MnCr2O4 [Fd-3m]
functional: r²SCAN
heat of formation: -2.35 eV/atom

VBO4 [I-4]
functional: GGA-PBE
calculated density: 2.28 g cm⁻³
energy relative to competing phases: -23 meV atom⁻¹
cohesive energy E_c: 6.38 eV/atom